WCr₂ (Fd3̄m); SevenNet-l3i5 (machine-learned potential); formation enthalpy 0.0 eV atom⁻¹